Computed values

When MoSb2O6 (P-1) is calculated with r²SCAN+rVV10, the highest AO figure of merit for longitudinal acoustic waves is 78.10 10⁻¹⁵ s³/kg, the Brillouin figure (n⁷p²/ρv)_max is 2080.2 10⁻⁹ m² s/kg, the mean refractive index change per unit pressure is 29.90 10⁻³ per GPa and the highest photoelastic stress coefficient is 32.14 per TPa.

When a (010)-oriented surface of orthorhombic Ga1 O1 Zr3 (#63) is calculated with DFT (r2SCAN), the γ_surf is 1.6 J m⁻².

When rhombohedral Co2 Fe3 Ir3 (#166) is calculated with DFT (r2SCAN), the magnetization M is 2.1 Bohr magnetons per atom.

We ran r²SCAN+U on a (111)-oriented surface of triclinic Cu1 K3 O3 (#2) and found that its valence band maximum below the vacuum level is 2.1 eV.

We ran r²SCAN+rVV10 on hexagonal Ba1 Ge1 O4 Zn1 (#173) and found that its atomic volume is 16 A^3/atom.

We ran DFT (r2SCAN) on rhombohedral Al7 Cu1 H5 Li1 O14 (#160) and found that its mass density is 3.62 g cm⁻³, its energy above the convex hull of competing phases is 25 meV/atom and its cohesive energy is 5.44 eV atom⁻¹.

When a (10-1)-oriented surface of monoclinic Ga2 La2 O8 Pb1 Sr1 (#4) is calculated with DFT (r2SCAN), the γ_surf is 0.9 J m⁻².

We ran r²SCAN+rVV10, from the optical spectrum on Na3W2O7 (P21/c) and found that its Drude plasma energy ħω_p is 2.94 eV.